Q: What does r²SCAN + harmonic transition-state theory give for a Si dangling bond back-bonded to two Si atoms and one O atom near the interface of a Si(001)/SiO₂/Al-doped HfO₂ stack (0.4 Å into the Si from interface 4, the lower (001) face of Si against SiO2, total charge 0, reaction: Si• + H2 → Si-H + H) (remark: one path at one site in one model; the released atom ends up bonded, not free; an end point may not be fully relaxed; more than one step, with one saddle converged; only H's modes are counted; no tunnelling; the same calculation in HSE06 missed its lab check)?
A: The hydrogen/deuterium rate ratio of the back reaction at 125 °C is 4.1 and the hydrogen/deuterium rate ratio of the back reaction at 400 °C is 2.3.

Q: What does r²SCAN + harmonic transition-state theory give for a near-interface Ge dangling bond with two Si and one Ge back-bonds at SiO₂ on strain-relaxed Si₀.₇₅Ge₀.₂₅(001) (0.9 Å into the Si0.75Ge0.25 from interface 1, total charge 0, reaction: Ge-H → bare Ge + H in a nearby bond) (remark: one path at one site in one model; the products have a lower arrangement; only H's modes are counted, with one too many at the saddle; no tunnelling; the same calculation in HSE06 missed its lab check)?
A: The hydrogen/deuterium rate ratio of the back reaction at 125 °C is 1.2 and the hydrogen/deuterium rate ratio of the back reaction at 400 °C is 1.1.